Simulation summary

According to HSE, a vacancy of Hf next to a vacancy of O in HfO2 in Pca21 (in its lowest form at each charge) (remark: the supercell may bias an open shell's anisotropy; not checked against measurements) has a ∂E^f/∂ε<sub>biax</sub>, (001) plane, tensile ε > 0, q = -3, E<sub>F</sub> = VBM of -74 meV/% and a dE^f/dε under [100] uniaxial tension, charge state -3, E<sub>F</sub> = E<sub>V</sub> of 33 meV/%.